First-principles data

Task: estimate the DFT (PBEsol) result for Mn2AsP (Pmc21) (1 + 1 superlattice).
Answer: mean interatomic distance between arsenic and its 8 nearest neighbouring atoms 2.469 Å

Task: estimate the DFT (PBEsol) result for ordered Li$_2$InSb$_{0.5}$As$_{0.5}$ (Pmma, orthorhombic) (2/2 superlattice).
Answer: mean interatomic distance between arsenic and its 8 nearest neighbouring atoms 2.730 Å